| compound | space group | system | functional | remark | result |
|---|---|---|---|---|---|
| AsGa | F-43m | lattice As atom given an initial recoil energy, bonded to 4 Ga, 144-atom cell at 0 K, kicked along [-0.2 -1 -0.57], 29° from pointing at a bonded neighbour, on a line that passes 1.2 Å from the Ga atom 2.1 Å ahead | r2SCAN molecular dynamics | not checked against measurements; from the kinematics of one head-on collision with a free atom | threshold Xe ion energy for any lasting displacement damage 23.3 eV; minimum incident electron energy to transfer the threshold displacement energy (any surviving defect) 496 keV |
| gaseous Ir(PH3) | - | name: (phosphine)iridium | ωB97M-V//ωB97X-D3(BJ) | - | cation relaxation energy (E_relaxed − E_neutral geometry) -0.16 eV |
| Sc(CH3C(CH2)CH3)I2 on Al/Sc-terminated Al3Sc(111) | - | - | rev-vdW-DF2 | - | shortest interfacial Sc–Al bond, adsorbate Sc to surface Al 2.80 angstrom; shortest interfacial I–Sc bond, adsorbate I to surface Sc 3.01 angstrom; r(Sc–C) within the adsorbate 2.46 angstrom; r_max(C–C), adsorbate-internal bonds 1.50 angstrom; r(Sc–I) within the adsorbate 2.84 angstrom |
| short-circuited Cr(001)/BaTiO3(001)/Cr(001) capacitor with a tetragonal P4mm film | - | 17 cation planes thick, ending in TiO2, bcc Cr strained to fit the film, abrupt single-domain model, planes counted from the interface that the polarization points away from | r2SCAN+rVV10 | not checked against measurements | polar cation–anion off-centring along the film normal in cation layer 13 0.10 angstrom; polar cation–anion off-centring along the film normal in cation layer 14 0.08 angstrom; polar cation–anion off-centring along the film normal in cation layer 15 0.09 angstrom; polar cation–anion off-centring along the film normal in cation layer 16 0.07 angstrom; polar cation–anion off-centring along the film normal in cation layer 17 0.06 angstrom |
| clean (110) facet of Mo | - | reaction MoO2Cl2 → MoOCl2* + O* at a full inhibitor layer of CF3COOH (bound by CF3COOH → C2OF3* + O* + ½ H2; 3.9 per nm²), 1.54 nm² cell | optB88-vdW//r2SCAN+rVV10 | not checked against measurements | ΔE, separated reactants → adsorbed products -1.38 eV |
| reaction iPr-amd* → CH3CH(CH3)NC(CH2)NCH(CH3)CH3* + H* on Si-terminated CoSi2(111) | - | iPr-amd: N,N'-diisopropylacetamidinate | harmonic transition-state theory on RPBE//rev-vdW-DF2 | - | log₁₀ of the forward rate constant kf (s⁻¹) at 200 °C 5.3; log₁₀ of the forward rate constant kf (s⁻¹) at 300 °C 6.7; log₁₀ of the forward rate constant kf (s⁻¹) at 400 °C 7.6; log10 kb (s⁻¹ per site, unit coverages) at 300 °C 8.2 |
| dissociation of cyclo[CH2CHCHCHCH2CHCHCH]* into cyclo[CH2CHCHCHCHCHCHCH]* and H* on the Si-terminated PtSi(011) surface (axes b < a < c) | - | - | rev-vdW-DF2 | not checked against measurements | reaction energy with each species adsorbed separately 0.10 eV |
| monoclinic O2Zr | - | substitutional magnesium impurity at the zirconium site, charge -1, spin 1/2, about C1 symmetry, nucleus: O with 3 Zr at 2.03 to 2.18 Å, 2.87 Å from the atom with the most spin | PBEsol on HSE06 geometries | this charge is never the stable one | isotropic hyperfine interaction with the oxygen-17 nucleus -3.47 MHz; anisotropic ¹⁷O hyperfine coupling constant b (A∥ = a + 2b) -8.50 MHz; ¹⁷O quadrupole coupling constant -1.10 MHz; atomic spin population (Voronoi partitioning) 0.054 electrons |
| initially bare amorphous InGaZnO4, after adsorbing 0.9 HF per nm² | - | 1.16 nm² cell | r2SCAN+rVV10 | one patch of a glass that a learned potential made | total number of ruptured back bonds in the cell 0.0 |
| Mg+Hf co-substituted rocksalt GaN (cation-site fractions: 16.7% Mg, 16.7% Hf) | - | stress-free, one quasi-random Ga32Mg8Hf8N48 cell | GGA-PBEsol | the same calculation in r2SCAN+rVV10 missed its lab check | ΔE relative to wurtzite 370.4 meV per formula unit |
| amorphous InGaO_x (In/Ga = 2/1) | - | O atom (of a hydroxyl; neighbours Ga at 1.92 Å (which has 5 O), In at 2.11 Å (6 O); H at 0.967 Å; 0.97 Å from the defect) at interstitial H (charge -1; as a hydroxyl; nearest metals Ga at 2.4 Å, In at 2.6 Å, In at 2.6 Å, Ga at 2.8 Å and In at 2.9 Å) | LAK ΔSCF on r2SCAN geometries | a learned potential made the glass; metals trap two of the electrons, and in HSE06 such forms are almost never as stable as charge +1; without the cell's charged background, about 0.2 eV higher per unit of positive charge | O 1s core-level binding energy shift relative to the O average in the defect-free film 1.83 eV |
| the gas-phase ion-pair formation e⁻ + IrHCl2 → IrCl2⁺ + H⁻ + e⁻ | - | - | ωB97M-V//ωB97X-D3(BJ) | not checked against measurements | thermochemical onset at 0 K 11.92 eV |
| pair of neutral Zr and Hg atoms in vacuum | - | lowest electronic state found, classical scattering by the repulsive part of the potential, Zr striking Hg at rest, by laboratory energy | scalar-relativistic r2SCAN | not checked against measurements | nuclear stopping power per unit atomic number density at 145 eV 339 eV Å²; nuclear stopping power per unit atomic number density at 436 eV 655 eV Å²; nuclear stopping power per unit atomic number density at 1455 eV 1270 eV Å²; nuclear stopping power per unit atomic number density at 4364 eV 2100 eV Å² |
| polar orthorhombic (Pca21) ZrO2 with Ca on 3.12% of the cation sites and compensating vacancies on 1.56% of the O sites | - | clamped to the polar phase's (111) plane at -3% biaxial strain, in its own lowest orientation, one quasi-random Zr31CaO63 cell | HSE06 on r2SCAN+rVV10 geometries | not checked against measurements | film energy relative to the polar orthorhombic phase (Pca2_1) film -0.5 meV per formula unit |
| alpha-quartz GeO2 | P3121 | interstitial F | r²SCAN | the guest may have taken a host atom's site | Bader charge of the F atom in charge state +2 -0.74 e |
| amorphous SiN:H containing 20 at.% hydrogen (modeled as Si44N62H26) | - | reaction Si-N + H2O → Si-OH + H-N of one molecule with one Si-N bond, at one 1.76 Å bond picked as typical, with the attacked Si bonded to 4 N, and the leaving N to 3 Si at angles of 120° and 122° to the bond, before the molecule comes | r2SCAN+rVV10 | the glass is a bond-switching model | net charge on the attacked Si by Bader partitioning 3.08 e; net Bader charge on the departing N -2.30 e |